D022 tantalum trialuminide | BLYP | electronic density of states near the Fermi level (within about 0.2 eV): 0.160 states/eV per atom | average Fermi velocity: 3.293 10⁵ m/s
MgZnSSe (space group P3m1), +2.4% biaxial strain in the (0001) plane | GLLB-SC | electron effective mass m*: 0.18 m₀